DFT results

Task: estimate the PBEsol result for Rh4NiCu (space group P3m1).
Answer: electronic DOS in a window of about ±0.2 eV centered on the Fermi energy 1.502 states/eV per atom, spin polarization P close to the Fermi level -8.29 % and largest atomic spin magnetic moment 0.734 Bohr magnetons

Task: estimate the PBEsol result for orthorhombic PtIr7 (space group Fmm2) ([001] axis strained uniaxially by +1.5%).
Answer: atomic volume 14.4 Å³ per atom

Q: What does PBEsol give for orthorhombic Al4MnLa (space group Pmma)?
A: The magnetic moment is 0.26 μB per atom.

Task: estimate the HSE06+D3(BJ) result for monoclinic C2H6Mg (space group P21/c) (constrained to the C2H6Zn lattice).
Answer: computed band gap Eg 3.74 eV